Calculated properties

When the reaction Al(CH3CH(CH2)CH3)(N(CH3)2)* → Al(CH3CH(CH2)CH3)* + N(CH3)2* on Al-terminated Al3Ta(110) is calculated with harmonic transition-state theory on RPBE//rev-vdW-DF2, the log10 of the forward rate constant in s⁻¹ at 200 °C is 3.8, the log10 of the forward rate constant in s⁻¹ at 300 °C is 5.5, the log10 of the forward rate constant in s⁻¹ at 400 °C is 6.7 and the log10(k_rev/s⁻¹) at 300 °C, per site at unit coverages is 8.7. We ran harmonic transition-state theory on rev-vdW-DF2 on *CH3NCH2 + *O → *CH3NCH + *OH on Mo(110) (remark: this method missed its lab check on barriers; a lower path, on which other bonds change too, may exist) and found that its log10(k_f/s⁻¹) at 200 °C, per site at unit coverages is -2.3, its log10(k_f/s⁻¹) at 300 °C, per site at unit coverages is 0.4, its log10(k_f/s⁻¹) at 400 °C, per site at unit coverages is 2.3 and its log10(k_rev/s⁻¹) at 300 °C, per site at unit coverages is 4.3. When PF2O(a) → PF2(a) + O(a) on the Ru(0001) facet is calculated with harmonic transition-state theory on RPBE//rev-vdW-DF2, the log10 of the forward rate constant in s⁻¹ at 200 °C is 0.3, the log10 of the forward rate constant in s⁻¹ at 300 °C is 2.5, the log10 of the forward rate constant in s⁻¹ at 400 °C is 4.0 and the log10(k_rev/s⁻¹) at 300 °C, per site at unit coverages is 0.3. We ran harmonic transition-state theory on RPBE//rev-vdW-DF2 on the reaction CH3CH(CH3)OH* → CH3CH(CH2)OH* + H* on Ir(111) and found that its log10 of the forward rate constant in s⁻¹ at 200 °C is 3.5, its log10 of the forward rate constant in s⁻¹ at 300 °C is 5.0, its log10 of the forward rate constant in s⁻¹ at 400 °C is 6.0, its log10(k_rev/s⁻¹) at 300 °C, per site at unit coverages is 5.8 and its log₁₀ of the surface reaction probability per collision from the gas phase at 300 °C is -12.5.